Al2 Mg1 N2 (11-20) in R-3m, no. 166, t_film = 7.6 Å / DFT-PBE / ionization potential 3.95 eV
Bi1 Sb3 Se3 Te3 in P1, no. 1, Pb-on-Sb substitution (next to 2 Se and 4 Te), site fraction 1/9 / PBEsol+D3 (remark: doubtful: it includes the strain energy of another functional's geometry) / substitution energy E_sub -0.44 eV
Bi1 S1 Sb1 Te2, atomically thin sheet / DFT-PBEsol (remark: doubtful) / electron affinity χ 4.07 eV
inverse spinel MgGa₂O₄ in Imma, no. 74, neutral O-site vacancy (next to 3 Ga and 1 Mg), 28-atom supercell, referenced to the pure elements / DFT-PBE (remark: doubtful: it includes the strain energy of another functional's geometry) / E_form 4.66 eV